| crystal | space group | method | computed band gap Eg [eV] |
|---|---|---|---|
| Ba2O | P-3m1 | r²SCAN+rVV10 | 0.00 |
| AgInGe2O6 | C2/c | HSE06 | 2.89 |
| rubidium zirconium titanium oxide (Rb2ZrTi2O7) | P21/m | r2SCAN | 3.49 |
| rhodium bismuth antimonide (Rh2BiSb) | P21/m | r²SCAN+D4 | 0.00 |
| GaO | Imm2 | r2SCAN | 2.09 |
| cesium sodium arsenide (Cs2NaAs) | Cmcm | HSE06 | 0.92 |
| Y2I2Cl | C2/m | HSE06 | 0.92 |
| Ba4Zn4Ge19 | I-43m | HSE06 | 0.57 |
| Li48TcO22N | Pm | HSE06 | 2.69 |
| Cu2SiSe3 | Cc | HSE06 | 1.22 |
| GdFe15InSi15O48 | P1 | HSEsol | 2.85 |
| Hf2ZrTa2FeOs6Ir3Al5 | P1 | HSE06 | 1.12 |
| scandium aluminum selenide (ScAlSe3) | Pnma | evGW0 | 3.66 |
| MgInPTe | Pmn21 | HSE06 | 1.89 |
| Mo-Sn compound MoSn3 | P42/mnm | PBEsol | 0.00 |
| Be4SeS3 | Pmn21 | HSE06 | 4.46 |
| lanthanum scandium selenide (LaScSe3) | Pnma | HSE06 | 2.24 |
| rubidium chromium titanium oxide (RbCrTiO4) | P21/m | HSE06 | 3.72 |
| strontium manganese titanium oxide (Sr2MnTiO6) | P4/mbm | HSE06 | 1.82 |
| manganese titanium oxide (Mn2TiO5) | Cmc21 | HSE06 | 2.66 |
| Sc2RuGe2 | C2/m | r2SCAN | 0.00 |
| Ta43Se7S10 | C2/m | r²SCAN+rVV10 | 0.00 |
| strontium titanium vanadium oxide (Sr2TiVO6) | I4/mmm | HSE06 | 1.89 |
| Ba6ScAl4IrO15 | Pc | HSE06 | 2.96 |